Computed values

w-ZnO with 2.08% Ce and 2.08% compensating vacancies on the cation sublattice, 0 GPa, one Zn46CeO48 quasirandom supercell, lowest of the unconstrained ferroelectric switching paths found, 48 formula units; r²SCAN (remark: not checked against measurements); ferroelectric switching barrier 54.9 meV per formula unit